r²SCAN gives CdMnTi2O6 [R3] (remark: doubtful) a hole mass (harmonic mean over directions) of 4.118 m_e.